crystal  system  theory  remark  result
aqueous-phase reaction between HF and Hf(OH)3(NH2) forming NH3 and HfF(OH)3  undissociated solutes at 1 mol L⁻¹ in pure water, no explicit solvent molecules  PBE0-D3(BJ)/SMD//B3LYP-D4  checked against only a few measurements; the continuum hydrates HF too weakly  ΔG of reaction (25 °C) -128.2 kJ mol⁻¹
product complex for the gas-phase ligand-exchange reaction Rh(CH2CHCH2)3 + Si2H6 → RhH(CH2CHCH2)2 + CH2CHCH2SiH2SiH3  spin multiplicity 1  PW6B95-D3(BJ)//ωB97X-D3(BJ)  not checked against measurements  H(298 K) − ΣH(free reactants, 298 K) -21.0 kJ mol⁻¹
H-passivated Si(100)-2×1 with each dimer atom bonded to one H  PCl3 adsorbed, surface cell area 1.18 nm²  rev-vdW-DF2//r²SCAN+rVV10  not checked against measurements  E_ads of the molecule (negative = bound) -0.32 eV
Mo(NH3)Cl2(ad) → Mo(NH2)Cl2(ad) + H(ad) on β-Mo2N(001) (Mo/N-terminated)  -  optB88-vdW//rev-vdW-DF2  the same calculation in rev-vdW-DF2 missed its lab check; a much lower path may exist  ETS − EIS, with the adsorbed reactant as initial state 1.32 eV
zinc-blende BP  Ta on the B site (Ta_B)  DD-RSH-CAM  -  d_min(Ta–P), q = +2 2.26 Å; magnitude of the Ta displacement from its lattice site for defect charge +2 0.87 Å; d_min(Ta–P), q = +1 2.25 Å; magnitude of the Ta displacement from its lattice site for defect charge +1 1.02 Å
vacuum-separated HfO2 (001) slab containing 4 cation layers and constructed from the monoclinic structure (space group P21/c)  H2O coverage of 2 per 26 Å² on each side  r²SCAN+rVV10  not checked against measurements; sensitive to the arrangement of H; the k-mesh can miss a band edge  depth of the bulk conduction band minimum below the mean vacuum level of the two faces 1.73 eV
clean (0001)-oriented α-Al2O3 surface  Br atom (bonded to Al of the surface) of reacted SiBr4 (split into Br3Si (on Al and O) and Br (on Al)), adsorbate coverage of 0.73 per nm²  HSE06 ΔSCF on r²SCAN+rVV10 geometries  not checked against measurements; other products may be lower  Br 3d5/2 binding energy shift relative to Br bonded to Si in gas-phase SiBr4 -3.45 eV
low-density amorphous InGaZnO4 (5.24 g/cm³)  Ga atom (bonded to 4 O; 3.86 Å from the defect) at interstitial H (charge -1; as a hydroxyl; nearest metals Ga at 2.4 Å, Zn at 2.5 Å, Zn at 2.5 Å, In at 2.6 Å and In at 3.1 Å)  DFT (r2SCAN)  not checked against measurements; a learned potential made the glass; metals trap two of the electrons, and in HSE06 such forms are almost never as stable as charge +1; includes a lasting rearrangement of the glass; without the cell's charged background, about 0.2 eV higher per unit of positive charge; with the core hole its sign may differ  initial-state Ga 1s binding energy relative to the average for gallium in the defect-free film -0.39 eV; initial-state Ga 1s core-level shift (CLS) from the same atom's binding energy in the pristine structure -0.18 eV
amorphous indium zinc oxide with an atomic In:Zn ratio of 1:2  O atom (bonded to 2 In and 2 Zn; 2.63 Å from the defect) at an O vacancy (charge 0; the missing O was bonded to 4 In; nearest metals In at 1.7 Å, In at 1.8 Å, In at 2.5 Å, Zn at 2.9 Å and In at 2.9 Å)  DFT (r2SCAN)  not checked against measurements; a learned potential made the glass; includes a lasting rearrangement of the glass; with the core hole its sign may differ  initial-state O 1s binding energy relative to the average for oxygen in the defect-free film 0.38 eV; initial-state O 1s core-level shift (CLS) from the same atom's binding energy in the pristine structure 0.25 eV
In-doped Ge (Fd-3m, 8.1×10²⁰ cm⁻³, 1.85 at.% substitutional In)  neutral dopants arranged periodically, fixed undoped r2SCAN cell, without spin-orbit interaction, Ec evaluated at L  DFT (r2SCAN)  not checked against measurements  number of valence-band holes per acceptor 1
amorphous Si3N4, surface groups: 4.3 NH2/nm² + 4.3 NH/nm²  HfCl4 adsorbed on a full inhibitor layer of acetylacetone (enol) (bound by Hacac + NH2* → C5H7O2* + NH3; 3.4 per nm²), less one molecule per cell,, surface cell area 1.16 nm²  rev-vdW-DF2//r²SCAN+rVV10  not checked against measurements; one patch of a glass that a learned potential made; the slab has a lower form  E_ads of the molecule (negative = bound) -1.35 eV
first transition state in the aqueous cleavage of the Si-O bond of Si(OSiH3)2(OH)-OSiH3 (a cluster model of SiO2) by water (helped by acetic acid)  3 further explicit waters, etchant at 1 mol/L, associative path; at this point: Si-O forms  B3LYP-D4/C-PCM  -  d(Si–O) for the bond to the leaving group 1.707 Å; unsigned wavenumber of the imaginary mode 95 1/cm; Si-O distance (forming bond) 2.248 Å; ∠(incoming group···central atom–leaving group) 180 deg